First-principles data

the reaction Cu(iPr-amd)* → Cu(CH3CH(CH2)NC(CH3)NCH(CH3)CH3)* + H* on Al-terminated θ-CuAl2(001) precovered with 2.7 CH3CH(CH2)CH3 per nm² (1.83 nm² cell, iPr-amd: N,N'-diisopropylacetamidinate) was studied in rev-vdW-DF2 (remark: this method missed its lab check on clean surfaces' barriers; the surface itself rearranges; counts from the reactant's rearranged layer; the search may have missed a lower arrangement of the layer), where its transition-state energy referenced to the vapour-phase reactant equals -2.67 eV and its ΔEa,app (covered − clean), with gas-phase reference states equals 0.20 eV.
Within rev-vdW-DF2, the reaction Ru(EtCp)(dmpd)* → Ru(cyclo[C(CH2CH3)CCHCHCH])(dmpd)* + H* on Ru(10-15) precovered with 5.9 CO per nm² (1.69 nm² cell, dmpd: 2,4-dimethylpentadienyl) (remark: this method missed its lab check on clean surfaces' barriers; the barrier may be too high, as the path starts above the reactants' lowest state; any barrier to entering the layer is left out) is found to have a transition-state energy referenced to the vapour-phase reactant of -2.19 eV.
Within RPBE//rev-vdW-DF2, the reaction AlCpI2* → AlI2* + (Cp)* on Al/Rh-terminated RhAl(110) (remark: the barrier may be far too high, as the path may not begin at the reactant's lowest pose; only an estimate, as no saddle converged) is found to have a transition-state energy referenced to the vapour-phase reactant of -0.70 eV.
Within RPBE//rev-vdW-DF2, the reaction Al(N(CH3)2)3* → Al(N(CH3)2)2* + N(CH3)2* on Al/Ni-terminated NiAl(110) precovered with 1.2 iPr-dad per nm² (1.64 nm² cell, iPr-dad: 1,4-diisopropyl-1,4-diazabutadiene) (remark: any barrier to entering the layer is left out) is found to have a transition-state energy referenced to the vapour-phase reactant of 1.93 eV.
the reaction SiH4* → SiH3* + H* on Si-terminated NbSi2(10-12) precovered with 7.8 CH3 per nm² (1.53 nm² cell) was studied in r2SCAN+rVV10//rev-vdW-DF2 (remark: the same calculation in rev-vdW-DF2 missed its lab check on clean surfaces' barriers; the surface itself rearranges; the layer rearranges into a higher form than its reference, and a lower one may exist; may include a further rebuilding of the surface; any barrier to entering the layer is left out), where its transition-state energy referenced to the vapour-phase reactant equals -0.24 eV.
Within optB88-vdW//rev-vdW-DF2, the reaction RhCl(PF3)2* → RhCl(PF3)* + PF3* on Rh(211) precovered with 5.6 Cl per nm² (1.78 nm² cell) (remark: the same calculation in rev-vdW-DF2 missed its lab check on clean surfaces' barriers) is found to have a transition-state energy referenced to the vapour-phase reactant of -2.92 eV.
the surface reaction SiH2I2* → SiHI2* + H* on silicon-terminated tetragonal MoSi2(112) precovered with 4.0 PF3/nm² (surface cell area 1.24 nm²) was studied in optB88-vdW//rev-vdW-DF2 (remark: the same calculation in rev-vdW-DF2 missed its lab check on clean surfaces' barriers; the layer has a lower arrangement that the search missed; the surface itself rearranges; the layer rearranges into a lower form than its reference; the search may have missed a lower arrangement of the layer; only an estimate, as no saddle converged), where its transition-state energy referenced to the vapour-phase reactant equals 0.52 eV.
the reaction Ru(chd)(CO)3* → Ru(CO)3* + chd* on Al-terminated RuAl(100) precovered with 22.3 Ru per nm² (1.61 nm² cell, chd: 1,3-cyclohexadiene) was studied in RPBE//rev-vdW-DF2 (remark: the barrier may be too high, as the path starts above the reactants' lowest state; the program warned about an electronic state; the search may have missed a lower arrangement of the layer), where its transition-state energy referenced to the vapour-phase reactant equals -2.28 eV.